Computed values

PBE+D3(BJ) run on Rb4HCl3 in P4/mmm, no. 123, Se at the Cl position (SeCl) (site 1 of 2), 1 out of 12 (remark: doubtful: it includes the strain energy of another functional's geometry) finished: energy of substitution = 3.48 eV
LDA run on CuZnO2 in P3m1, no. 156, F at the O position (FO) (next to 3 Cu and 1 Zn), 1 out of 18 (remark: doubtful: it includes the strain energy of another functional's geometry) finished: energy of substitution = -1.16 eV